N(CH3)2* dissociation to CH3NCH2* + H* over Si-precovered, Si-terminated NbSi2(10-12) (13.7 adatoms/nm²), 1.53 nm² cell by rev-vdW-DF2 (remark: this method missed its lab check on clean surfaces' barriers; the surface itself rearranges; the layer rearranges into a higher form than its reference, and a lower one may exist; the layer has a lower arrangement that the search missed) => Ea from the adsorbed reactant 1.22 eV
near-interface V_P-O defect in an Al2O3/In-terminated InP(001) stack, 2.0 Å into the InP from interface 1, the upper cation-terminated (001) face of InP against Al2O3 by TASK (remark: one site in one model; a metastable level in HSE06; includes a wider rearrangement of the stack; the same calculation in HSE06 missed its lab check) => Fermi level position above the InP VBM where the stable charge state changes between +1 and 0 1.21 eV, Fermi level position above the InP VBM where the stable charge state changes between 0 and -1 0.74 eV
neutral Ge–Si bond hydrolysis in Ge(SiH3)(OH)2–SiH3 (SiGe cluster model) in water, 2 further explicit waters, in pure water, direct path with no adduct by B3LYP-D4/C-PCM (remark: this method missed its lab check; ωB97M-V's barriers for Ge and SiGe are far above those from measured etch rates) => rise in G at 25 °C evaluated between the same two points as the ωB97M-V barrier 177.5 kJ mol⁻¹
Ru(0001)-p(2×2)-O (θ = 1/4, hcp sites), Si atom (bonded to 2 H and 2 N) of intact adsorbed SiH2(NHtBu)2, coverage 0.57 per nm² by r²SCAN ΔSCF on r²SCAN+rVV10 geometries (remark: not checked against measurements; at best metastable, as a reacted form is lower) => core-level Si 2p3/2 binding-energy shift (relative to Si bonded to 2 H and 2 N in gaseous SiH2(NHtBu)2, after adding the adsorbate-free surface's work function) -0.30 eV, initial-state part of the Si 2p3/2 shift (relative to Si bonded to 2 H and 2 N in gaseous SiH2(NHtBu)2, after adding the adsorbate-free surface's work function) 1.91 eV, final-state (screening) part of the Si 2p3/2 shift (relative to Si bonded to 2 H and 2 N in gaseous SiH2(NHtBu)2, after adding the adsorbate-free surface's work function) -2.21 eV
Ti diffusion in bulk fcc Ir by RPBE (remark: the same calculation in r2SCAN missed its lab check) => migration energy of the Ti–vacancy pair on Ir sites 2.66 eV
GaN in P63mc, interstitial Na at the perfect basal screw dislocation, Burgers vector 1/3⟨11-20⟩, line along ⟨11-20⟩, core structure: shuffle set, in the middle of a six-membered ring, one defect per 12.7 Å of line by r²SCAN => nearest-neighbour distance of Na in the bulk, charge state +1 2.13 Å, Löwdin charge of Na in the bulk, charge state +1 0.87 e
the reaction SiCl4* → SiCl3* + Cl* on Ni-terminated δ-Ni2Si(100) (axes b < a < c) precovered with 2.9 PF3 per nm², 1.05 nm² cell by optB88-vdW//rev-vdW-DF2 (remark: not checked against measurements) => reaction energy at infinite separation of the adsorbed species -1.11 eV
gaseous RuI2(CO)3, name: tricarbonyldiiodoruthenium by G0W0@ωB97X-D3(BJ)//ωB97X-D3(BJ) (remark: not checked against measurements) => BE of occupied level 7 (levels counted from the highest, degeneracies grouped) 11.8 eV, BE of occupied level 8 (levels counted from the highest, degeneracies grouped) 15.5 eV, BE of occupied level 9 (levels counted from the highest, degeneracies grouped) 16.9 eV, BE of occupied level 10 (levels counted from the highest, degeneracies grouped) 17.4 eV, BE of occupied level 11 (levels counted from the highest, degeneracies grouped) 17.7 eV, BE of occupied level 12 (levels counted from the highest, degeneracies grouped) 20.0 eV
gas-phase dissociation BMe2(SiMe3) → BMe(SiMe3) + CH3 by ωB97M-V//ωB97X-D3(BJ) (remark: not checked against measurements) => bond dissociation energy at 0 K 4.30 eV
Co substituting for Al at the Σ3 (111)[1-10] symmetric tilt grain boundary in CsCl-type RuAl, one solute atom per 0.62 nm² by RPBE (remark: not checked against measurements; the fracture surfaces are metastable) => Δ(2γ_int) per solute atom in the Rice-Wang model, solute at its most stable site on either fracture surface (negative = embrittling) -0.56 eV
Ta(CH3)3Cl2 adsorbed on Al-terminated Al3Ta(110) precovered with 17.9 Ta per nm², 1.4 nm² cell by rev-vdW-DF2 (remark: it may split as it lands) => net adsorbate charge (Bader partitioning of the electron density) -1.70 e, ΔWF on adsorption 0.05 eV, largest harmonic frequency of the adsorbed species 2984 cm-1
reaction Si(CH3)(OC(CH3)(CHC(CH3)(O)))* → acac* + SiCH3* on Pt(111), acac: acetylacetonate by rev-vdW-DF2 => length of the breaking Si-O bond in the transition state 2.38 Å, imaginary frequency of the transition state (magnitude, rigid slab) 89 cm-1, q_ads(TS), net Bader charge 1.27 e, ΔE_ZPE‡ for the forward reaction -0.04 eV